We ran DFT-PBEsol on Sn substituting for Ni at the Σ3 (112)[1-10] symmetric tilt grain boundary in CsCl-type NiAl (1.24 solute atoms per nm²) (remark: not checked against measurements) and found that its segregation energy from the same sort of site in bulk NiAl (negative if bound) (most stable site) is -0.73 eV.